Simulation summary

According to HSE06, the (100) surface of NaFeMo2O8 (C2/c) (ending in O over MoO and O, from the bulk band edges) has an ionization potential of 10.50 eV. According to HSE06, a random alloy of Si0.969Ti0.031C (F-43m) has a calculated VBM–CBM gap of 2.31 eV.